Calculated properties

lanthanum gold aluminum silicide La2Au3Al4Si (space group P-4m2)
functional: r²SCAN
color coordinate L*: 78
color coordinate a*: -2
CIE 1976 b* coordinate: 0.00
chroma C*: 2

intermetallic Hf2Au (space group I4/mmm)
functional: r²SCAN
color coordinate L*: 77
color coordinate a*: 1
CIE 1976 b* coordinate: 2
chroma C*: 3

lanthanum europium tin nitride LaEu2SnN (space group P4/mmm)
functional: r2SCAN+rVV10
color coordinate L*: 69
color coordinate a*: 2
CIE 1976 b* coordinate: -1
chroma C*: 3

intermetallic BaCu5Ga2 (space group Immm)
functional: r²SCAN
color coordinate L*: 87
color coordinate a*: 3
CIE 1976 b* coordinate: 13
chroma C*: 13